DFT results

## MgCd4S5 in I-4
PBEsol results
average ε∞: 5.751
orientationally averaged refractive index in the long-wavelength limit: 2.398

## Ni2PtCoFe2 in #99, -2.4% biaxial strain parallel to (110), zero out-of-plane strain
PBEsol results
remark: without LO-TO splitting
highest Γ-point phonon frequency: 317 1/cm

## SnNi3La2 in #187
r²SCAN results
cell volume per atom: 21.8 A^3/atom

## InBNP in R3m, at 10 GPa
HSE06 results
computed band gap: 1.10 eV

## Sc3Na2RbSe6 in #8
HSE12 results
lowest zone-centre optic mode frequency (negative when imaginary): 78.24 1/cm

## Pt2CoSc3 in #123
TASK results
net magnetization: 0.14 μ_B/atom

## Al7As4Sb3 in #160
LDA results
hole effective mass mh* harmonically averaged over directions: 0.252 m₀

## CaO2 in #15, ε_biax = -4.5% in the (001) plane
r²SCANh results
computed smallest direct gap: 4.686 eV

## MoNbGe2 in #44
PET-OMat-S (machine-learned potential) results
arithmetic mean of the Voigt and Reuss shear moduli: 53.57 GPa
E_Hill: 143.6 GPa
νH: 0.341
longitudinal wave velocity of the polycrystalline aggregate: 5.239 km s⁻¹
shear sound speed (polycrystalline): 2.576 km s⁻¹
Debye temperature from elastic wave velocities: 333.7 K

## LiCu2SbS4 in I-4
SOGGA11 results
cell volume per atom: 19.8 A^3/atom

## RhIr6Ti in #225
HISS results
remark: doubtful
electronic DOS in a window of about ±0.2 eV centered on the Fermi energy: 0.693 states/eV per atom

## InBaSiF in #129
PET-MAD-S 1.6 (machine-learned potential) results
incompressibility: 43 GPa

## Rh5Ti in #65, +1% uniaxial strain parallel to [001]
r²SCAN results
electronic DOS in a window of about ±0.2 eV centered on the Fermi energy: 1.027 states/eV per atom
strain energy: 1.107 meV per atom
stress along the uniaxial loading direction (positive for tension): 2.563 GPa

## PtPdSr2H8 in #12
PBEsol results
hole effective mass mh* harmonically averaged over directions: 0.544 m₀
arithmetic mean of the Voigt and Reuss shear moduli: 19.06 GPa
E_Hill: 49.62 GPa
νH: 0.302
longitudinal wave velocity of the polycrystalline aggregate: 3.441 km s⁻¹

## GaRe2C in #194
PET-OMat-S (machine-learned potential) results
lowest zone-centre optic mode frequency (negative when imaginary): 19.14 1/cm

## IrPtGeSi in Pmc21
r²SCAN results
enthalpy of formation: -0.61 eV per atom

## Cd4PbS3Te2 in R3m
PBEsol results
remark: without LO-TO splitting
highest Γ-point phonon frequency: 283 1/cm

## Al8CdCaO14 in #5, +0.75% uniaxial strain parallel to [010]
LDA results
computed band gap: 3.29 eV

## Ga3Ti4 in #191
HSE06 results
electronic DOS in a window of about ±0.2 eV centered on the Fermi energy: 0.289 states/eV per atom

## AuPdSrSi2 in #119, +1.2% uniaxial strain parallel to [110]
r²SCAN results
remark: without LO-TO splitting
highest Γ-point phonon frequency: 340 1/cm

## HfPS in #129
PBEsol results
electrical resistivity at 300 K: 28.4 μΩ cm

## Al2Co7 in #164
r²SCAN results
cell volume per atom: 11.4 A^3/atom

## GaPtV6 in #200
OFR2 results
cell volume per atom: 13.4 A^3/atom

## NiHfSi2 in #31
PET-OMat-S (machine-learned potential) results
enthalpy of formation: -0.54 eV per atom

## TaCa4SbN6 in #5
HSEsol+SOC results
cell volume per atom: 15.3 A^3/atom

## PtAu in #59
PBEsol results
remark: without LO-TO splitting
highest Γ-point phonon frequency: 173 1/cm

## Pt5Pd in #12
AM05 results
remark: doubtful: it includes the strain energy of another functional's geometry
enthalpy of formation: -0.01 eV per atom

## YInSSe in R3m
MACE-MPA-0 (machine-learned potential) results
cell volume per atom: 28.4 A^3/atom

## ReAlGe in P4/nmm
r²SCAN-L results
remark: doubtful
hole effective mass mh* harmonically averaged over directions: 0.255 m₀

## KSe in Immm
LDA results
computed smallest direct gap: 1.093 eV

## Ca3GeF2 in Cmcm
PBEsol results
hole effective mass mh* harmonically averaged over directions: 0.336 m₀
arithmetic mean of the Voigt and Reuss shear moduli: 25.95 GPa
E_Hill: 65.35 GPa
νH: 0.259
longitudinal wave velocity of the polycrystalline aggregate: 5.131 km s⁻¹

## LuMgNO in #123, cell parameters taken from MgScNO
HSE06 results
mean NN distance: 2.180 Å
average nearest-neighbor distance at the 6-coordinate Lu site: 2.193 Å